Compound & Theory & Energy relative to the starting structure [eV] \\
\hline
Si: silicon with 2 Pt and 2 H added, in charge state −2, structure e179a9 & DFT (r2SCAN) & -0.19 \\